Computed values

[DD-PBE0 on HSE06 geometries] zinc-blende gallium(III) arsenide, gallium vacancy defect (Vac_Ga), charge 0, spin 3/2, about C3v symmetry, nucleus: As with 4 Ga at 2.45 to 2.47 Å, 6.9 Å from the atom with the most spin, mean of 6 alike: quadrupole coupling constant e²qQ/h of ⁷⁵As = 13.1 MHz, spin density integrated over the atom's Voronoi cell = 0.045 electrons
[PBEsol on HSE06 geometries] alpha-quartz SiO2 (P3221), As on Si's site next to a vacancy of Si, charge 0, spin 1/2, about C1 symmetry, nucleus: As with 4 O at 1.60 to 1.73 Å, part of the defect, 3.85 Å from the atom with the most spin: quadrupole coupling constant e²qQ/h of ⁷⁵As = -109 MHz, spin density integrated over the atom's Voronoi cell = 0.000 electrons
[HSE06] diamond cubic silicon, arsenic–nitrogen complex (As_Si–N_i), charge +1, spin 1/2, about C1 symmetry, nucleus: As with 4 Si at 2.40 to 2.42 Å, part of the defect, 4.57 Å from the atom with the most spin (remark: this charge is never the stable one): quadrupole coupling constant e²qQ/h of ⁷⁵As = -17.6 MHz, nuclear quadrupole coupling asymmetry η = 0.55, spin density integrated over the atom's Voronoi cell = 0.007 electrons, p contribution to the site's PAW-sphere spin magnetisation = 0.003 electrons